Calculated properties

* Hg1 In1 in R-3m, No. 166, +1.2% equibiaxial strain in (0001): r2SCAN+SOC DOS within ~0.2 eV of EF 0.431 states/eV per atom, mean magnitude of the group velocity on the Fermi surface 12.63 10⁵ m/s, ⟨σ∥⟩ (tension positive) 0.173 GPa
* Bi1 Se4 Ta1 in P-6m2, No. 187, -3% equibiaxial strain in (0001): LDA DOS within ~0.2 eV of EF 0.778 states/eV per atom